Computed values

a cubic pyrochlore Sc2Ge2O7(111) slab was studied in r²SCAN (remark: may be polar), where its surface energy σ equals 1.71 J/m^2.
Within r²SCAN, an AlSb(001) slab (P4_2/mnm, no. 136) is found to have a surface energy σ of 0.53 J/m^2.